r2SCAN+D3(BJ)-ATM gives Ba substituting for La in MgLa2ZrO6 (P21/c) (1 in 8) a net spin moment of the cell of 0.998 μB and a largest spin moment on one atom of 0.271 μB. v2-sregTM gives a sheet of ScInSnF6 (P3) (1 layer) (remark: doubtful) an electron affinity of 3.4 eV. DFT (r2SCAN) predicts that TiFeSi (Pnma) (remark: doubtful: it includes the strain energy of another functional's geometry) has an energy of formation of -0.6 eV per atom. DFT (LDA) gives MgIn6Sn2 (P-3m1) a lowest optical phonon at the zone centre (negative if imaginary) of 18.60 cm⁻¹. DFT (PBEsol) gives the (001) surface of Ti6AuGa5 (Immm) (17.7 Å film) a work function of 4.2 eV. optPBE-vdW gives a neutral carbon vacancy defect (Vac(C)) in Hf₈C₂N₃ (C2/m) (26-atom cell, from the pure elements) (remark: doubtful: it includes the strain energy of another functional's geometry) a defect formation energy of 1.8 eV. HSE12s predicts that a bromine dopant on a sulfur site (Br(S)) (site 4 of 4) in TaPt₃S₄Se₄ (P3m1) (1 in 12) has a density of states within about 0.4 eV of the Fermi level of 0.146 states/eV per atom. DFT (PBEsol) gives a neutral bismuth vacancy defect (Vac(Bi)) in SmBi₂O₄Br (P4/mmm) (32-atom cell) a density of states within about 0.4 eV of the Fermi level of 0.704 states/eV per atom, a spin polarisation near the Fermi level of 92.80 %, a net spin moment of the cell of 17 μB and a largest spin moment on one atom of 4.690 μB. DFT (LDA) gives 1T-VS₂ a density of states within about 0.4 eV of the Fermi level of 0.668 states/eV per atom, a spin polarisation near the Fermi level of 1.92 % and a largest spin moment on one atom of 0.241 μB. hybrid DFT (HSE06) predicts that Zr₂Ni₂Sb (P4/mbm) has a density of states within about 0.2 eV of the Fermi level of 0.313 states/eV per atom. GW (G0W0 from r2SCAN) predicts that a bismuth dopant on a phosphorus site (Bi(P)) in GaBP₂ (P4̄m2) (1 in 16) has a theoretical widest gap near the Fermi level of 0.922 eV and a theoretical gap between filled and empty levels of 0.922 eV. hybrid DFT (HSE06) predicts that Ca₂WO₅ (C2) has an energy of formation of -2.7 eV per atom. DFT (LDA) gives a neutral aluminum vacancy defect (Vac(Al)) (site 1 of 2) in Sc₂GaAl₂N₅ (R3m) (40-atom cell) a theoretical widest gap near the Fermi level of 0.865 eV and a theoretical gap between filled and empty levels of 0.000 eV. EAM (force field) predicts that Co₅Pt₄Ni₄ (I4/m) has a bulk modulus of 199 GPa. r2SCAN+SOC predicts that a (110)-oriented surface of Y₄AgAl₃ (P4/mmm) (12.6 Å film) has a work function of 3.5 eV. DFT (PBEsol) predicts that a (110)-oriented surface of ScZrN₂ (P4/mmm) (4.5 Å film) has a surface energy of 1.6 J/m². r2SCAN+rVV10 predicts that a (010)-oriented surface of Cs₂PbSn₂Te₄ (C2/m) (8.8 Å film) has a theoretical smallest direct gap of 1.110 eV. MACE-MPA-0 (machine-learned potential) predicts that a niobium dopant on a tantalum site (Nb(Ta)) in TaCo₃ (I4/mmm) (1 in 8) has a substitution energy of 0.2 eV. DFT (r2SCAN) gives a (101)-oriented surface of Zr₄IrPt (P4/mcc) (8.4 Å film) a density of states within about 0.2 eV of the Fermi level of 1.022 states/eV per atom. vdW-DF3-opt2 predicts that a (010)-oriented surface of Sr₅CaO₆ (C2/m) (10.8 Å film) has an ionization potential of 3.4 eV. hybrid DFT (HSE06) predicts that Nb₂Ge (I4/mcm) has a density of states within about 0.4 eV of the Fermi level of 0.531 states/eV per atom. r2SCAN+rVV10 gives ordered CdS₀.₂Se₀.₈ (I4̄m2) a volume of 28 Å³ per atom. rVV10 gives a neutral S vacancy (site 2 of 4) in Hf2TaS4Se2 (P3m1) (36-atom cell, from the pure elements) a defect formation energy of 2.9 eV. DFT (PBEsol) gives a (010)-oriented surface of Y₂RhSn (P2₁/m) (5.8 Å film) a surface energy of 1.3 J/m².